First-principles data

## antipolar orthorhombic (Pbca) ZrO2 with Ba on 6.25% of the cation sites and compensating vacancies on 3.12% of the O sites, clamped to the polar phase's (001) plane at +2% biaxial strain, in its own lowest orientation, one quasi-random Zr30Ba2O62 cell
r²SCAN+rVV10 results
mean Bader charge of Ba: 1.55 e
mean Bader charge of Zr: 2.67 e
mean Bader charge of O: -1.34 e